First-principles data

r²SCAN run on h-BN [P63/mmc], Be on B's site next to a vacancy of N, at the measured lattice, charge +2, atom: Be with 3 N at 1.56 to 1.89 Å, part of the defect finished: net Bader charge on Be in the ground state = 1.68 e
r²SCAN run on Ta4N5 [I4/m, tetragonal], diffusion of interstitial Be finished: QB(Be, TS) from Bader charge analysis = 1.74 e, m_Be at the TS = 0 Bohr magnetons, relaxation volume ΔV_rel at the transition state = 10.0 Å3, shortest Be-N interatomic distance at the saddle point = 1.70 Å
r²SCAN run on wurtzite BeO [P63mc], vacancy of O next to a vacancy of O, charge -2, atom: Be with 2 O at 1.76 Å and 4 Be at 2.10 to 2.26 Å, 1.2 Å from the defect (remark: leaves out electrons in basins with no nucleus) finished: net Bader charge on Be in the ground state = 1.39 e, defect-induced change in the Bader charge on beryllium = -0.33 e
r²SCAN run on 4H-SiC [P63mc], Be on Si's site next to Cl on C's site, 4H polytype, charge +1, on the C site with 4 Si at 1.89 Å and the Si site with 4 C at 1.89 to 1.90 Å, atom: Be with 3 C at 1.80 to 1.81 Å and 1 Cl at 2.25 Å, part of the defect finished: net Bader charge on Be in the ground state = 1.64 e